Calculated properties

An O_i center in rhombohedral magnesium zirconate [R3c] was studied in the study of a defect (r2SCAN, against HSE06's band edges), where its defect's formation energy in mid-gap, under the growth that favours it equals 2.34 eV and its interstitial's formation energy in mid-gap, from its element equals 1.24 eV.
The (010) surface of Sr3Pb2MgO8 [Pm] was studied in r2SCAN, where its surface energy equals 1.1 J/m2.
Within r2SCAN, Y2In3 [P4/mbm] is found to have a formation energy of -0.6 eV/atom.
Within DD-RSH-CAM, cubic neodymium hafnate [Fd-3m] (remark: 4f levels left out) is found to have a calculated excess of the least direct gap over the band gap by DD-RSH-CAM of 0.04 eV.